Calculated properties

1. Rb₂KEuF₆ [P2₁/c, No. 14]: DFT (r2SCAN) energy above hull 21 meV/atom, cohesive energy 4.34 eV/atom, density 3.90 g/cm³
2. Pd₃SbO₈ [R3̄m, No. 166]: DFT (r2SCAN) electrons per atom (filled shells, Pd 4d) 8.0, band centre from the Fermi level (filled shells, Pd 4d) -4.83 eV, electrons per atom (filled shells, Sb 5s) 0.8, band centre from the Fermi level (filled shells, Sb 5s) -9.41 eV, electrons per atom (filled shells, Sb 5p) 1.0, band centre from the Fermi level (filled shells, Sb 5p) -6.40 eV
3. NdCuGe2 [Cmcm]: DFT (r2SCAN) states at the Fermi level per eV per atom of its element (Nd 5d) 0.33, states at the Fermi level per eV per atom of its element (Cu 3d) 0.057, states at the Fermi level per eV per atom of its element (Ge 4s) 0.044, states at the Fermi level per eV per atom of its element (Ge 4p) 0.15
4. Hf₄CN₃ [R3̄m, No. 166]: DFT (r2SCAN) field gradient Vzz (C) 0.35 ×10²¹ V/m², field gradient's asymmetry (C) 0.00
5. Ba₃Pd₇Cu₂ [R3̄m, No. 166]: DFT (r2SCAN) reflectance (450 nm) 53 %, reflectance (550 nm) 52 %, reflectance (633 nm) 54 %, reflectance (650 nm) 54 %
6. Ba₃Ti₂O₆ [I4/mmm, No. 139]: r²SCAN+U states at the Fermi level 0.15 per eV per atom
7. CaMgCu [Cmcm, No. 63]: DFT (r2SCAN) shear modulus 21.6 GPa, Young's modulus 55.4 GPa, Poisson ratio 0.28, density 3.11 g/cm³, hydrostatic bulk modulus 42.3 GPa, universal anisotropy index 0.77
8. Cs₂HoTmSe₄ [P2/m, No. 10]: r²SCAN+rVV10 (remark: 4f levels left out) energy above hull 1 meV/atom, density 6.09 g/cm³
9. strontium hydride fluoride (SrHF) [P4/nmm, No. 129]: DFT (r2SCAN) electrons per atom (filled shells, H 1s) 1.7, band centre from the valence band top (filled shells, H 1s) -1.31 eV, electrons per atom (filled shells, F 2p) 5.8, band centre from the valence band top (filled shells, F 2p) -4.70 eV
10. ScPd₇Ge₂ [I4/mmm, No. 139]: DFT (r2SCAN) field gradient Vzz (Sc) -0.59 ×10²¹ V/m², field gradient's asymmetry (Sc) 0.00, quadrupole coupling size (Sc) 3.14 MHz, highest NQR line (Sc) 0.672 MHz, field gradient Vzz (Ge) -1.28 ×10²¹ V/m², field gradient's asymmetry (Ge) 0.00
11. Mg2AuGa [P21/m]: DFT (r2SCAN) plasma frequency 6.41 eV, rms Fermi velocity 9.45 ×10⁵ m/s, resistivity times mean free path 12.0 ×10⁻¹⁶ Ω m², lowest plasma frequency 5.08 eV, highest plasma frequency 7.30 eV, resistivity times mean free path along best axis 9.50 ×10⁻¹⁶ Ω m²
12. C₂₃H₁₅BrO [P2₁, No. 4]: r²SCAN+rVV10 mean Bader basin volume (C) 10.5 Å³, mean Bader basin volume (H) 6.5 Å³, mean Bader basin volume (O) 13.3 Å³, mean Bader basin volume (Br) 35.4 Å³
13. GdY3V4O16 [C222]: DFT (r2SCAN) electron density of states mass 0.91 m_e, effective density of conduction states at 300 K 2.2e+19 per cm³, distance to the next conduction band of its spin 0.36 eV, distance to the conduction bottom of the other spin 0.03 eV, hole mass 4.6 m_e, hole density of states mass 6.0 m_e
14. Mg₂RhSi₂ [C2/m, No. 12]: DFT (r2SCAN) unscreened plasma energy of free electrons 4.12 eV, least unscreened plasma energy over polarisations 3.21 eV, lowest plasmon 17.01 eV, sunlight absorbed by an opaque piece 45 %, daylight through a 10 nm film 32 %, width of hyperbolic range 0.00 eV
15. TaNbAu2 [Pmma]: DFT (r2SCAN) colour CIELAB (L*) 81, colour CIELAB (a*) -1, colour CIELAB (b*) 2, colour CIELAB (C*) 2
16. YFeSi₃ [I4mm, No. 107]: DFT (r2SCAN) unscreened plasma energy of free electrons 3.67 eV, least unscreened plasma energy over polarisations 3.32 eV, lowest plasmon 17.95 eV, sunlight absorbed by an opaque piece 45 %, daylight through a 10 nm film 18 %, width of hyperbolic range 0.00 eV
17. BaSr3Pd2 [C2/m]: r²SCAN+rVV10 electrons per atom (filled shells, Ba 5p) 6.0, band centre from the Fermi level (filled shells, Ba 5p) -14.07 eV, electrons per atom (filled shells, Pd 4d) 9.7, band centre from the Fermi level (filled shells, Pd 4d) -2.78 eV
18. Sr₂PtCu₃As₄ [P4̄m2, No. 115]: DFT (r2SCAN) mean Bader basin volume (Sr) 17.8 Å³, mean Bader basin volume (Pt) 22.6 Å³, mean Bader basin volume (Cu) 14.3 Å³, mean Bader basin volume (As) 22.1 Å³
19. Zr₄GeP₂ [Cmcm, No. 63]: DFT (r2SCAN) states at the Fermi level per eV per atom of its element (Zr 4d) 0.48, states at the Fermi level per eV per atom of its element (Ge 4s) 0.004, states at the Fermi level per eV per atom of its element (Ge 4p) 0.052, states at the Fermi level per eV per atom of its element (P 3p) 0.053
20. Ba₄SrAg₅ [P4/mmm, No. 123]: DFT (r2SCAN) interband ε2 (0.5 eV) 15, interband ε2 (0.75 eV) 4.9, interband ε2 (1 eV) 3.0, interband ε2 (1.25 eV) 3.9, interband ε2 (1.5 eV) 5.6, interband ε2 (2 eV) 6.0
21. Ba₃Rh₃In [Cmcm, No. 63]: DFT (r2SCAN) interband ε2 (3 eV) 13, interband ε2 (5 eV) 3.4
22. Zr₂NiIr₃Si₄ [P4̄m2, No. 115]: DFT (r2SCAN) electrons per atom (filled shells, Si 3p) 2.9, band centre from the Fermi level (filled shells, Si 3p) -4.47 eV
23. Mg₃Cu₂Al₇ [R3̄m, No. 166]: DFT (r2SCAN) nearest neighbours (Cu–Al) 2.49 Å, nearest neighbours (Al–Al) 2.66 Å, nearest neighbours (Mg–Cu) 3.11 Å, nearest neighbours (Mg–Al) 3.12 Å
24. VPd₂Au [Pmmm, No. 47]: DFT (r2SCAN) largest spin moment within a sphere 1.86 μB
25. DyPtGe₂ [Immm, No. 71]: DFT (r2SCAN) states at the Fermi level per eV per atom of its element (Dy 5d) 0.38, states at the Fermi level per eV per atom of its element (Pt 5d) 0.15, states at the Fermi level per eV per atom of its element (Ge 4s) 0.029, states at the Fermi level per eV per atom of its element (Ge 4p) 0.19
26. CaPd [Pnma, No. 62]: DFT (r2SCAN) formation energy -0.67 eV/atom
27. SrSb₂ [Pnma, No. 62]: hybrid DFT (HSE06) calculated band gap with spin-orbit coupling 0.00 eV
28. PdRuBr6 [C2/m]: hybrid DFT (HSE06) calculated least direct gap 1.54 eV
29. Ca₃Cu₆Sn₅ [Immm, No. 71]: DFT (r2SCAN) formation energy -0.33 eV/atom
30. Hf₃Ga₅ [Cmcm, No. 63]: DFT (r2SCAN) calculated band gap 0.00 eV
31. CrTa₂O₅N [P1, No. 1]: r²SCAN+U distance to the next valence band of its spin 0.31 eV
32. La3Cu2Ga4 [C2/m]: DFT (r2SCAN) states at the Fermi level per eV per atom of its element (La 5d) 0.79, states at the Fermi level per eV per atom of its element (La 4f) 0.087, states at the Fermi level per eV per atom of its element (Cu 3d) 0.13, states at the Fermi level per eV per atom of its element (Ga 4s) 0.025, states at the Fermi level per eV per atom of its element (Ga 4p) 0.60